DFT results

monoclinic TlAlPAs (Cm) was studied in r2SCAN, where its mean distance from the Tl site to its 4 nearest neighbours equals 2.643 Å.

Within optB88-vdW, cubic intermetallic WZn$_{12}$ (Im$\bar{3}$) is found to have a calculated band gap of 0.00 eV.

orthorhombic Ag$_2$CdSiSe$_2$Te$_2$ (Fmm2) (+1% (001) biaxial strain) was studied in PET-OMAD-S (machine-learned potential), where its volume equals 27.9 Å³ per atom.

triclinic C$_8$H$_6$CrSe$_4$ (P$\bar{1}$) was studied in r²SCAN+rVV10, where its formation energy equals 0.42 eV per atom.

orthorhombic ordered PbSe$_{0.4}$S$_{0.4}$Te$_{0.2}$ (Immm) was studied in HSE06, where its calculated band gap equals 0.66 eV.

Within LDA, cubic Zr$_2$Pt$_6$B (zirconium platinum boride) (Fm$\bar{3}$m) is found to have a density of states within about 0.2 eV of the Fermi level of 1.129 states/eV per atom.

rhombohedral Pb$_2$SeBr$_2$ (R$\bar{3}$m) (-2.4% uniaxial deformation along [1$\bar{1}$00]) was studied in rev-vdW-DF2, where its volume equals 32.6 Å³ per atom.

orthorhombic intermetallic MoPt (Pmma) (-1% uniaxial deformation along [100]) was studied in r2SCAN, where its longest distance from Pt to its first shell of neighbours equals 2.843 Å and its mean transverse strain equals 0.249 %.